Computed values

| formula | space group | functional | net magnetization [μB/atom] |
|---|---|---|---|
| CaNi5O10 | C2/m | r2SCAN | 0.00 |